Computed values

non-crystalline In–Ga–Zn oxide with [In]:[Ga]:[Zn] = 2:3:1, Ga atom (neighbours O at 1.84, 1.85 and 1.86 Å; H at 1.56 Å; nearest metal Ga at 3.13 Å; 1.56 Å from the defect) at an O vacancy holding two H (charge 0; as two H on metals; the missing O was bonded to 1 In and 2 Ga; nearest metals Ga at 2.0 Å, In at 2.1 Å, Ga at 2.5 Å, In at 3.0 Å and Ga at 3.4 Å) / DFT (r2SCAN) (remark: not checked against measurements; a learned potential made the glass; with the core hole its sign may differ) / initial-state chemical shift of the Ga 1s binding energy from its mean in the defect-free film -0.24 eV / initial-state contribution to the Ga 1s binding energy shift, referenced to the same atom with no defect present 0.07 eV